DFT results

crystal & case & theory & remark & energy of formation from H₂(g) [eV] & ΔΔE_ads vs. clean surface (positive = weaker binding) [eV] \\
\hline
H(ads) on Rh(111) predosed with H to 11.9 atoms per nm² & slab cell with a surface area of 1.01 nm² & r²SCAN+rVV10//rev-vdW-DF2 & the same calculation in rev-vdW-DF2 missed its lab check on clean surfaces; the slab's lower magnetic state isn't used & -0.59 & 0.04 \\